DFT results

Q: What does r2SCAN+rVV10 give for (CH3)2AlCl adsorbed on unterminated RuAl(110) (coverage 1.00 per nm², intact) (remark: at best metastable, as a reacted form is lower in r2SCAN+rVV10)?
A: The largest change in C-H bond length on adsorption is 0.022 Å.